compound & case & theory & remark & rising-edge energy at 0.25 Mb in the O K-edge absorption spectrum [eV] & centroid energy of the O K-edge absorption spectrum between 528 and 548 eV [eV] & E_peak (O K-edge XAS, peak 1 of 3) [eV] & hν at the 2nd of 3 O K-edge absorption maxima [eV] & O K-edge photoabsorption peak location (no. 3 of 3) [eV] \\
\hline
amorphous In-Ga-Zn oxide (In:Ga:Zn = 5:1:3) & O atom (of a hydroxyl; neighbours In at 2.09 Å (which has 6 O), In at 2.15 Å (6 O); H at 1.002 Å; 1.0 Å from the defect) at interstitial H (charge +1; as a hydroxyl; nearest metals In at 2.5 Å, In at 2.5 Å, In at 3.0 Å, In at 3.0 Å and In at 3.0 Å), 1 eV broadening, energy scale calibrated to ZnO's measured peak & LAK with a full core hole on r2SCAN geometries & such values missed their lab check; a learned potential made the glass & 532.96 & 539.22 & 535.2 & 537.5 & 539.7 \\